Computed values

| Crystal | Symmetry | Case | Method | Remark | Equilibrium activation energy of diffusion by Ru vacancies, from its most stable site (Ru-rich) [eV] | Equilibrium activation energy of diffusion by Al vacancies, from its most stable site (Ru-rich) [eV] | Equilibrium activation energy of diffusion by Ru vacancies, from its most stable site (Al-rich) [eV] | Equilibrium activation energy of diffusion by Al vacancies, from its most stable site (Al-rich) [eV] |
|---|---|---|---|---|---|---|---|---|
| Al3Ru2 | I4/mmm, #139 | In solute, element-rich limits at μ_i = μ_i(pure element) or where a vacancy formation energy reaches zero, other compounds neglected | PBEsol on r2SCAN geometries | the same calculation in r2SCAN missed its lab check; this route is in doubt | 7.29 | 3.09 | 3.75 | 5.14 |